{"compound": "Hf₂NiSi₂(100) surface", "space_group": "P4/mbm", "system": "12.3 Å slab", "method": "HISS", "work function [eV]": 3.64}